Ga2Sn (space group Fd-3m, no. 227) by r2SCAN -> absorption cross section per unit volume of a small sphere in water from 400 to 700 nm 1.9 μm²/μm³, absorption cross section per unit volume of a small sphere in water from 700 to 1350 nm 0.56 μm²/μm³
Nb14ZnSn (space group P4/mmm, no. 123) by r2SCAN -> absorption cross section per unit volume of a small sphere in water from 400 to 700 nm 12 μm²/μm³, absorption cross section per unit volume of a small sphere in water from 700 to 1350 nm 3.3 μm²/μm³